HSE06-D3(BJ)//r2SCAN+rVV10 run on a-SiO2 (4.1 OH/nm²), etch step (*O)SiF3 + Cl2(g) → *OCl + SiClF3(g) (Cl2 breaking the last Si-O back bond; once the site has reacted with 1 HF), scission of the 1.59 Å bond at the Si with starting bonds Si-F 1.56, 1.57, 1.58 Å and Si-O 1.59 Å, in-plane cell area 1.45 nm² (remark: one patch of a glass that a learned potential made; one site of one small amorphous model; the surface is metastable, as it has a lower form) finished: lowest unoccupied level of the slab (after the step, with any gaseous product gone, relative to vacuum) = -2.57 eV
HISS run on As_2O≡Ga• centre near the interface of Al2O3 on Ga-terminated GaAs(001), 0.8 Å into the GaAs from interface 1, the upper cation-terminated (001) face of GaAs against Al2O3, total charge 0, reaction: among the atoms of Ga-H + H′2, a step that breaks Al-H and H-H and forms Ga-H and H-H (remark: one path at one site in one model; not checked against measurements) finished: energy of the final state relative to the neutral passivated site alone and H2 in the gas = 0.64 eV
PBEsol on HSE06 geometries run on wurtzite AlN (P63mc), substitutional Ge impurity at the Al site next to a substitutional C impurity at the N site, charge -1, spin 1/2, about Cs symmetry, nucleus: Al with 4 N at 1.87 to 1.91 Å, 2.95 Å from the atom with the most spin, mean of 2 alike (remark: this charge is never the stable one) finished: quadrupole coupling eQVzz/h of ²⁷Al = -3.39 MHz, net spin on the atom (in its Voronoi cell) = 0.026 electrons
RPBE on r2SCAN geometries run on TiSi2 (Cmcm), Ga in solid solution, chemical-potential range limited by precipitation of the pure elements or by vacancies forming spontaneously, without other compounds as competing phases (remark: not checked against measurements) finished: equilibrium activation energy of diffusion as an interstitial, from its most stable site (Ti-rich) = 5.78 eV, equilibrium activation energy of diffusion as an interstitial, from its most stable site (Si-rich) = 5.09 eV
PBEsol on rescaled r2SCAN geometries run on Ta2N (P-3m1), unsupported nanowire of diameter 0.47 nm with its axis along [2-1-10], made, modeled as a periodic Ta2N2 cell of 4 atoms finished: largest atomic magnetic moment = 0.20 μB, lowest atomic magnetic moment (negative if opposed to the largest) = -0.20 μB, net sum of the atomic magnetic moments (per 4-atom cell) = 0.00 μB
RPBE//r2SCAN+rVV10 run on hydroxylated m-HfO2(001) with 7.6 bridging OH per nm², reaction O-AlMe(OiPr)* + H2O → O-Al(OH)(OiPr)* + CH4 (co-reactant's ligand exchange; following O-H* + AlMe2(OiPr) → O-AlMe(OiPr)* + CH4; the grafted Al is bonded to two O and one OH of the surface), slab area 1.06 nm² per cell (remark: not checked against measurements) finished: adsorption energy before reaction (negative if bound) = -0.32 eV, reaction energy (from the separated reactants to the separated products) = -1.53 eV, reaction energy (from the separated reactants to the adsorbed products, before desorption) = -1.38 eV, desorption energy of the gaseous product = -0.15 eV
harmonic transition-state theory on RPBE//rev-vdW-DF2 run on reaction Rh(MeCp)(chd)* → Rh(cyclo[CH2CHCHCHCHCH])(MeCp)* + H* on Rh(111) precovered with 1.3 (MeCp) per nm², 1.57 nm² cell, chd: 1,3-cyclohexadiene (remark: may be too fast, as any rise to the separated fragments isn't counted; the reactant is unbound in this method, so this means little) finished: log10 of the forward rate constant in s⁻¹ (200 °C) = 6.1, log10 of the forward rate constant in s⁻¹ (300 °C) = 7.3, log10 of the forward rate constant in s⁻¹ (400 °C) = 8.1
HSE06 on r2SCAN geometries run on amorphous In-Zn oxide (In:Zn = 1:5), O atom (bonded to 4 Zn at 1.92 to 2.03 Å) (the higher in coupling of 2 such), defect-free, quenched sample 3 (remark: such values missed their lab check; a learned potential made the glass; the sign means little, as η is near 1) finished: quadrupole coupling C_Q of ¹⁷O = -1.70 MHz